DFT results

Q: What does DFT (PBEsol) give for the (100) surface of Zr5Pd6Sn6Sb3 (P2221)?
A: The surface energy γ is 0.16 J m-2.

Q: What does r2SCAN meta-GGA give for a (101)-oriented Ca1 Hf2 Mg1 O6 surface (P42/nmc)?
A: The surface energy γ is 1.62 J m-2.

Q: What does r2SCAN meta-GGA give for a (310)-oriented Be3 N10 Si5 Zn2 surface (I-4)?
A: The surface energy γ is 2.45 J m-2.

Q: What does r2SCAN meta-GGA give for a (001)-oriented Al1 K1 Si1 surface (P4/nmm)?
A: The surface energy γ is 0.10 J m-2.

Q: What does r2SCAN meta-GGA give for a (010)-oriented S23 Zn24 surface (Pm)?
A: The surface energy γ is 0.50 J m-2.

Task: estimate the r2SCAN meta-GGA result for a (013)-oriented Ag1 Au1 Pd1 surface (Imm2).
Answer: surface energy γ 1.12 J m-2

Q: What does r2SCAN meta-GGA give for a (110)-oriented Cr1 O24 Sn7 Sr8 surface (P-1) (remark: may be polar)?
A: The surface energy γ is 1.42 J m-2.

Q: What does r2SCAN meta-GGA give for a (211)-oriented G-phase Ti6Co7Al16 surface?
A: The surface energy γ is 2.14 J m-2.

Task: estimate the r2SCAN meta-GGA result for a (10-11)-oriented Fe2 Ge1 Si1 Zr2 surface (P-6).
Answer: surface energy γ 2.00 J m-2

Q: What does r2SCAN meta-GGA give for a (01-18)-oriented C2 Hf1 Ta2 surface (R-3m)?
A: The surface energy γ is 2.69 J m-2.

Q: What does r2SCAN meta-GGA give for a (110)-oriented Ge1 Si1 Zr1 surface (Fdd2)?
A: The surface energy γ is 1.50 J m-2.

Q: What does r2SCAN+rVV10 give for a (111)-oriented Hg1 Na2 Te1 surface (Fm-3m)?
A: The surface energy γ is 0.33 J m-2.

Task: estimate the r2SCAN+U+rVV10 result for a (10-1)-oriented Cu3 O4 surface (P-1).
Answer: surface energy γ 1.06 J m-2

Q: What does r2SCAN+rVV10 give for a (0001)-oriented Cl1 La1 S1 surface (R-3m)?
A: The surface energy γ is 0.10 J m-2.

Task: estimate the r2SCAN meta-GGA result for a (10-12)-oriented N3 Ta2 Ti1 surface (P63/mmc).
Answer: surface energy γ 2.39 J m-2

Q: What does r2SCAN+U+rVV10 give for a (11-20)-oriented Cu1 O3 Si1 surface (P63/m)?
A: The surface energy γ is 0.21 J m-2.

Task: estimate the r2SCAN meta-GGA result for the (112) surface of BeGeN2 (I-42d) (remark: may be polar).
Answer: surface energy γ 3.16 J m-2

Task: estimate the r2SCAN meta-GGA result for a (120)-oriented Nb38 O40 Ta1 surface (P1).
Answer: surface energy γ 1.69 J m-2

Q: What does r2SCAN meta-GGA give for a (1-10)-oriented La5 N1 Se4 surface (P-1)?
A: The surface energy γ is 0.69 J m-2.

Task: estimate the r2SCAN meta-GGA result for a (112)-oriented O4 Rh1 V1 surface (Cmcm).
Answer: surface energy γ 1.27 J m-2

Q: What does r2SCAN meta-GGA give for the (001) surface of KCu2H3P2O8F2 (C2/m) (another cut)?
A: The surface energy γ is 0.75 J m-2.

Q: What does r2SCAN meta-GGA give for a (11-1)-oriented S8 Ta2 V3 surface (C2/m)?
A: The surface energy γ is 0.56 J m-2.

Q: What does r2SCAN meta-GGA give for a (010)-oriented Hf5 P10 Th2 U2 surface (P-1)?
A: The surface energy γ is 1.17 J m-2.

Task: estimate the r2SCAN meta-GGA result for the (10-14) surface plane of hematite (Fe2O3).
Answer: surface energy γ 1.43 J m-2
Experimentally, Fe2O3 (R-3c) has a mean surface energy of 1.35 J/m² (300 K).

Task: estimate the r2SCAN meta-GGA result for a (11-20)-oriented Ag1 Sb1 Sn1 Te3 surface (P3m1).
Answer: surface energy γ 0.31 J m-2

Q: What does r2SCAN meta-GGA give for a (100)-oriented Ca3 Cd1 O4 surface (Pm-3m)?
A: The surface energy γ is 0.78 J m-2.

Task: estimate the r2SCAN meta-GGA result for a (100)-oriented La1 Ni2 P1 Sb1 surface (P4/nmm) (spin-unpolarized).
Answer: surface energy γ 1.03 J m-2

Task: estimate the r2SCAN+rVV10 result for a (0001)-oriented t-PtBi2 surface.
Answer: surface energy γ 0.36 J m-2

Q: What does r2SCAN meta-GGA give for a (0001)-oriented Cd3 O5 Si1 surface (R3m) (remark: may be polar)?
A: The surface energy γ is 0.89 J m-2.

Q: What does r2SCAN meta-GGA give for the (331) surface of Y2RuCu (Fm-3m)?
A: The surface energy γ is 1.33 J m-2.

Q: What does r2SCAN+U give for a (2-1-16)-oriented Al2 Ge1 Ni1 O6 surface (R3)?
A: The surface energy γ is 1.79 J m-2.

Q: What does r2SCAN meta-GGA give for the (001) surface of ScTi5N3 (C2/m)?
A: The surface energy γ is 1.90 J m-2.